{"formula": "Ca2PbI6", "sg": "C2/m, No. 12", "xc": "DD-r²SCANH", "calculated minimum vertical band gap [eV]": 4.705}